Simulation summary

According to DFT-r2SCAN, Ca2La2Ni6H (space group Cm) (non-spin-polarized) has a crystallographic density Dx of 6.34 g/cc, an atomisation energy per atom of 4.07 eV atom⁻¹ and a density of states at the Fermi energy of 0.659 per eV per atom. At the DFT-r2SCAN level, Zr3Ti2Si3 (space group P63/mcm) shows a crystallographic density Dx of 5.37 g/cc, an energy relative to competing phases of -4 meV atom⁻¹, an atomisation energy per atom of 5.95 eV atom⁻¹ and a density of states at the Fermi energy of 0.40 per eV per atom. According to DFT-r2SCAN, Pb3O2Se (space group Cm) has a crystallographic density Dx of 7.33 g/cc and an atomisation energy per atom of 3.75 eV atom⁻¹. According to DFT-r2SCAN, Li2SrO2 (space group P-3m1) has a crystallographic density Dx of 3.73 g/cc, an energy relative to competing phases of 48 meV atom⁻¹ and an atomisation energy per atom of 4.46 eV atom⁻¹. According to DFT-r2SCAN, BaLaGe (space group Pnma) has a crystallographic density Dx of 5.62 g/cc, an energy relative to competing phases of 55 meV atom⁻¹, an atomisation energy per atom of 3.96 eV atom⁻¹ and a density of states at the Fermi energy of 0.41 per eV per atom. At the DFT-r2SCAN level, Sc2Hf (space group Cmcm) shows a crystallographic density Dx of 6.28 g/cc, an energy relative to competing phases of 43 meV atom⁻¹, an atomisation energy per atom of 4.77 eV atom⁻¹ and a density of states at the Fermi energy of 1.24 per eV per atom. According to r2SCAN+rVV10, LiPbBr3 (space group R3c) has a crystallographic density Dx of 5.25 g/cc, an energy relative to competing phases of 26 meV atom⁻¹ and an atomisation energy per atom of 3.12 eV atom⁻¹. According to DFT-r2SCAN, NaMgSbO4 (space group P1) has a crystallographic density Dx of 4.17 g/cc, an energy relative to competing phases of 49 meV atom⁻¹ and an atomisation energy per atom of 4.47 eV atom⁻¹. According to DFT-r2SCAN, CsNb2Se4 (space group Pmm2) has a crystallographic density Dx of 5.35 g/cc, an energy relative to competing phases of -28 meV atom⁻¹ and an atomisation energy per atom of 4.60 eV atom⁻¹. At the DFT-r2SCAN level, La2ZnPtO6 (space group R-3) shows a crystallographic density Dx of 8.41 g/cc, an energy relative to competing phases of 12 meV atom⁻¹ and an atomisation energy per atom of 5.65 eV atom⁻¹. According to DFT-r2SCAN, LuYO2Br2 (space group Pmma) has a crystallographic density Dx of 6.08 g/cc, an energy relative to competing phases of 9 meV atom⁻¹ and an atomisation energy per atom of 5.98 eV atom⁻¹. At the DFT-r2SCAN level, ThOsSi3 (space group I4mm) shows a crystallographic density Dx of 9.39 g/cc, an energy relative to competing phases of -30 meV atom⁻¹, an atomisation energy per atom of 6.30 eV atom⁻¹ and a density of states at the Fermi energy of 0.29 per eV per atom. At the r2SCAN+rVV10 level, Zr2Nb2Tl2C3 (space group P-3m1) shows a crystallographic density Dx of 9.44 g/cc, an energy relative to competing phases of 90 meV atom⁻¹, an atomisation energy per atom of 6.53 eV atom⁻¹ and a density of states at the Fermi energy of 0.39 per eV per atom. According to r2SCAN+rVV10, γ-CsPbI3 (space group Pnma) has a crystallographic density Dx of 5.12 g/cc, an energy relative to competing phases of 26 meV atom⁻¹ and an atomisation energy per atom of 2.82 eV atom⁻¹. According to DFT-r2SCAN, B2 MgRh has a crystallographic density Dx of 7.17 g/cc, an energy relative to competing phases of -62 meV atom⁻¹, an atomisation energy per atom of 4.04 eV atom⁻¹ and a density of states at the Fermi energy of 0.45 per eV per atom. According to r2SCAN+rVV10, BaCu2S2 (space group Pnma) has a crystallographic density Dx of 5.76 g/cc, an energy relative to competing phases of -9 meV atom⁻¹ and an atomisation energy per atom of 4.47 eV atom⁻¹. According to DFT-r2SCAN, Sr3MgZrO6 (space group R-3c) has a crystallographic density Dx of 5.16 g/cc, an energy relative to competing phases of 41 meV atom⁻¹ and an atomisation energy per atom of 5.93 eV atom⁻¹. According to DFT-PBE, NaLiCaI4 (space group P2/m) has a crystallographic density Dx of 3.73 g/cc, an energy relative to competing phases of 17 meV atom⁻¹ and an atomisation energy per atom of 2.82 eV atom⁻¹. Measurements on CaH2 (Pnma) find a cohesive energy of 2.75 eV per atom. Measurements on CaH2 (distorted PbCl2 type, Pnma) find a density of 1.9 g/cm³. At the DFT-r2SCAN level, Ni2In-type CaH2 shows a crystallographic density Dx of 2.10 g/cc, an energy relative to competing phases of 61 meV atom⁻¹ and an atomisation energy per atom of 2.86 eV atom⁻¹. In the lab, Zr2TlC (P63/mmc) shows a density of 9.17 g/cm³ (M2AX (211 MAX phase), theoretical density from lattice parameters). At the r2SCAN+rVV10 level, Zr2TlC (space group P63/mmc) shows a crystallographic density Dx of 9.02 g/cc, an atomisation energy per atom of 6.29 eV atom⁻¹ and a density of states at the Fermi energy of 0.28 per eV per atom. According to DFT-r2SCAN, Ag2PbO2 (space group C2/c) has a crystallographic density Dx of 8.54 g/cc, an energy relative to competing phases of -11 meV atom⁻¹ and an atomisation energy per atom of 3.48 eV atom⁻¹. According to r2SCAN+rVV10, CaSnSe2 (space group R-3m) has a crystallographic density Dx of 4.91 g/cc, an energy relative to competing phases of 73 meV atom⁻¹ and an atomisation energy per atom of 4.11 eV atom⁻¹. At the DFT-r2SCAN level, AcNiSi2 (space group Cmcm) shows a crystallographic density Dx of 7.32 g/cc, an energy relative to competing phases of -2 meV atom⁻¹, an atomisation energy per atom of 5.08 eV atom⁻¹ and a density of states at the Fermi energy of 0.44 per eV per atom. At the r2SCAN+rVV10 level, ThRu3B2 (space group P6/mmm) shows a crystallographic density Dx of 11.50 g/cc, an energy relative to competing phases of 12 meV atom⁻¹, an atomisation energy per atom of 7.06 eV atom⁻¹ and a density of states at the Fermi energy of 0.64 per eV per atom. At the DFT-r2SCAN level, U2Co6Al19 (space group C2/m) shows a crystallographic density Dx of 5.44 g/cc, an energy relative to competing phases of -8 meV atom⁻¹, an atomisation energy per atom of 4.38 eV atom⁻¹ and a density of states at the Fermi energy of 0.35 per eV per atom. At the DFT-r2SCAN level, Zn2SnF6 (space group P-31m) shows a crystallographic density Dx of 4.80 g/cc, an energy relative to competing phases of 47 meV atom⁻¹ and an atomisation energy per atom of 3.76 eV atom⁻¹. When LuAgTe2 (P3m1) is measured, the density is 8.06 g/cm³ (trigonal, CuScS2 type, X-ray). According to r2SCAN+rVV10, LuAgTe2 (space group P3m1) has a crystallographic density Dx of 7.31 g/cc, an energy relative to competing phases of 39 meV atom⁻¹ and an atomisation energy per atom of 4.13 eV atom⁻¹. At the r2SCAN+rVV10 level, Ag2ZnTiO4 (space group C2/m) shows a crystallographic density Dx of 6.59 g/cc, an energy relative to competing phases of 3 meV atom⁻¹ and an atomisation energy per atom of 4.79 eV atom⁻¹. At the r2SCAN+rVV10 level, KNb(BO3)2 (space group R-3) shows a crystallographic density Dx of 3.39 g/cc, an energy relative to competing phases of 31 meV atom⁻¹ and an atomisation energy per atom of 6.45 eV atom⁻¹. At the DFT-r2SCAN level, TiNiAl5 (space group P4/mmm) shows a crystallographic density Dx of 3.77 g/cc, an energy relative to competing phases of 34 meV atom⁻¹, an atomisation energy per atom of 4.35 eV atom⁻¹ and a density of states at the Fermi energy of 0.42 per eV per atom. At the DFT-r2SCAN level, Ni5Bi2As4 (space group P-3m1) shows a crystallographic density Dx of 8.90 g/cc, an atomisation energy per atom of 3.78 eV atom⁻¹ and a density of states at the Fermi energy of 0.47 per eV per atom. At the DFT-PBE level, RaAu2 (space group P6/mmm) shows a crystallographic density Dx of 11.15 g/cc, an atomisation energy per atom of 3.16 eV atom⁻¹ and a density of states at the Fermi energy of 0.31 per eV per atom.